According to SevenNet-0 (machine-learned potential), Ti2TaMo3 (P2/m) has a lowest optical phonon at the zone centre (negative if imaginary) of 65.95 cm⁻¹.

At the HISS level, Nb2RuAl3 (R-3m) shows a lowest optical phonon at the zone centre (negative if imaginary) of 88.81 cm⁻¹.

According to PBEsol, SrPtWO6 (P312) has a lowest optical phonon at the zone centre (negative if imaginary) of 95.69 cm⁻¹, a mean electronic relative permittivity of 5.232, a long-wavelength refractive index (mean over directions) of 2.287 and a birefringence (extraordinary less ordinary index) of -0.614.

According to PBEsol, Cs2FeCdC6N6 (Fm-3m) has a lowest optical phonon at the zone centre (negative if imaginary) of -66.17 cm⁻¹.

At the r2SCAN level, Sc3Pd2Ni (P4/mmm) (-2% uniaxial strain along [110]) shows a lowest optical phonon at the zone centre (negative if imaginary) of 74.00 cm⁻¹.

At the PBEsol level, Lu3FeSb (Pm-3m) (remark: doubtful) shows a lowest optical phonon at the zone centre (negative if imaginary) of 48.04 cm⁻¹.

According to r2SCAN+rVV10, TiPtS2Se2 (C2/m) (on the lattice of SnPtS2Se2) has a lowest optical phonon at the zone centre (negative if imaginary) of -138.1 cm⁻¹.

At the PET-OMAD-S (machine-learned potential) level, ZnVN2 (R-3m) shows a lowest optical phonon at the zone centre (negative if imaginary) of 101.2 cm⁻¹.

At the PBEsol level, CaSnSb2O8 (Cmmm) (remark: doubtful: it relaxed to a cell whose proportions differ from the given one's by over 8%) shows a lowest optical phonon at the zone centre (negative if imaginary) of 81.42 cm⁻¹, a mean electronic relative permittivity of 4.568 and a long-wavelength refractive index (mean over directions) of 2.137.

According to MACE-MPA-0 (machine-learned potential), TiIrPtNi (Pmmm) has a lowest optical phonon at the zone centre (negative if imaginary) of 121.2 cm⁻¹.

At the rVV10 level, SnSe (P63mc) shows a lowest optical phonon at the zone centre (negative if imaginary) of 21.56 cm⁻¹.

At the PET-MAD-S 1.6 (machine-learned potential) level, MgCdSi2P4 (I-4) (+2.4% biaxial strain in the (001) plane, other dimensions held) shows a lowest optical phonon at the zone centre (negative if imaginary) of 94.49 cm⁻¹.

According to PBEsol, Ba3Mg2As4 (C2/m) (at 4.5 GPa) has a lowest optical phonon at the zone centre (negative if imaginary) of 66.18 cm⁻¹.

According to PBEsol, NiAs-type NbS (P63/mmc) (+3% biaxial strain in the (10-10) plane) has a lowest optical phonon at the zone centre (negative if imaginary) of 123.8 cm⁻¹.

According to PBEsol, ordered CdSe0.625Te0.375 (P3m1) has a lowest optical phonon at the zone centre (negative if imaginary) of 15.04 cm⁻¹, a mean lattice thermal conductivity at 300 K of 3.191 W/(m K), a lattice thermal conductivity across the c axis at 300 K of 3.320 W/(m K), a lattice thermal conductivity along the c axis at 300 K of 2.933 W/(m K) and a mean lattice thermal conductivity at 300 K with a single isotope of each element of 3.228 W/(m K).

At the PET-OMAD-S (machine-learned potential) level, Cs2PdSe2 (Immm) shows a lowest optical phonon at the zone centre (negative if imaginary) of 47.45 cm⁻¹.